First-principles data

SevenNet-l3i5 (machine-learned potential) predicts that Ba2SrBr6 (space group P-62m) has a frequency of the lowest Γ-point optical mode (negative values denote imaginary frequencies) of 39.19 1/cm.